Calculated properties

Task: estimate the r2SCAN+rVV10 result for a bilayer of GaSe-type Ga2SSe (Se-Ga-Ga-S from the bottom) on H-MoTe2 in AbA CaaC stacking (atomic planes listed from the bottom, A/B/C for anions, layers strained to share one in-plane unit cell) (remark: not checked against measurements).
Answer: energy relative to AbA BccB stacking 7.26 meV per unit cell, interlayer distance between facing atomic planes 3.494 Å, Δφ (electrostatic potential in vacuum, above minus below) -131.6 mV, interlayer shear phonon frequency with the layers treated as rigid 12.5 1/cm, interlayer breathing mode of rigid layers 24.4 1/cm and net electron gain of the top layer from the bottom layer -1.97 ×10¹² cm⁻²

Q: What does optB86b-vdW give for a parallel bilayer of GaSe-type AlS on H-MoTe2 in AbA CaaC stacking (sites lettered from the bottom, anions in capitals, strained to a common lattice) (remark: not checked against measurements; sensitive to the choice of valence shells)?
A: The energy relative to AbA BccB stacking is 9.09 meV per unit cell and the interlayer distance between facing atomic planes is 3.397 Å.